## surface-bound O atom on the Si-terminated NbSi2(10-12) slab, least strongly bound atom of the O adlayer (9.8 nm⁻², 10 per cell), lowest-energy site, other adatoms remaining on the surface
rev-vdW-DF2 results
remark: the layer reconstructs the surface, and other reconstructions may be lower; metastable, as a structure with one of the layer's atoms under the surface lies lower
vertical offset of O above the highest atoms of the clean substrate: 0.42 Å
minimum O–Si interatomic distance: 1.69 Å
minimum O–Nb interatomic distance: 2.12 Å
minimum separation between this O and the remaining O adatoms: 2.77 Å
QTAIM charge of O: -1.37 e

## the transition state for diffusion of O into the Ru(10-10) surface, the most weakly bound atom of an adsorbed layer of 14.4 O atoms/nm² (10 per cell), with the others left on the surface, between its most stable site on the surface and that up to 2.15 Å deep
rev-vdW-DF2 results
vertical offset of O above the highest atoms of the clean substrate: -0.41 Å
minimum O–Ru interatomic distance: 1.98 Å
shortest distance from the O atom to another O atom: 2.37 Å
minimum separation between this O and the remaining O adatoms: 2.37 Å
QTAIM charge of O: -0.96 e